Calculated properties

Task: estimate the PET-MAD-S 1.6 (machine-learned potential) result for AgCu4As3S4 (Pm) (-1.5% biaxial strain in the (001) plane).
Answer: average volume per atom 19.1 Å³ per atom

Task: estimate the LDA result for a sheet of MoTe2 (+4.5% uniaxial strain in its plane, at right angles to a shortest lattice vector).
Answer: strain-induced change in total energy 18.12 meV atom⁻¹ and uniaxial stress (tension positive) 3.565 N/m

Q: What does GGA-PBEsol give for Nb4CN3 (Pmm2) (at 9 GPa)?
A: The density of states within about 0.2 eV of the Fermi energy is 0.374 states/eV per atom.

Q: What does GGA-PBEsol give for InBN₂ (R3m, no. 160)?
A: The average volume per atom is 10.4 Å³ per atom.

Q: What does HSE06@PBE give for an ultrathin sheet of GeBi₂Te₄?
A: The ionisation energy is 5.31 eV.

Task: estimate the HSE result for alpha-TiNBr (Pmmn).
Answer: calculated VBM–CBM gap 1.60 eV

Q: What does SevenNet-0 (machine-learned potential) give for PdNiPt₂Ge₂Si₂ (Pm, no. 6) (strained +6.75% in shear between [100] and [001])?
A: The strain-induced change in total energy is 9.571 meV atom⁻¹ and the σ_shear is 2.915 GPa.

Task: estimate the LDA result for CuCo₃ (P4/mmm, no. 123).
Answer: density of states within about 0.2 eV of the Fermi energy 1.133 states/eV per atom, avg. Fermi velocity v_F 2.818 10⁵ m/s, spin polarization near the Fermi level -72.08 % and max. atomic spin moment m_s 1.607 Bohr magnetons

Q: What does GGA-PBE give for Sn3GeSi2N8 (Pm) (+1.6% biaxial strain in the (010) plane)?
A: The longest Si–neighbour distance in the first coordination sphere is 1.846 Å and the out-of-plane strain ε_⊥ for the (010) orientation is -0.696 %.

Task: estimate the PET-OMat-S (machine-learned potential) result for SnZnNiCo (P4mm, no. 99) (biaxially strained by -2.4% in the (001) plane).
Answer: strain-induced change in total energy 6.125 meV atom⁻¹ and average in-plane stress (tensile positive) -2.632 GPa

Task: estimate the GGA-PBE result for NbW (Cmmm) (at 12 GPa).
Answer: average volume per atom 16.2 Å³ per atom

Q: What does PET-OMat-S (machine-learned potential) give for Sn₃Au₇Pd₂ (P3m1, no. 156)?
A: The formation energy per atom is -0.15 eV/atom.